Be6SiC4 [P-42m] by DFT (r2SCAN) => theoretical band gap 1.57 eV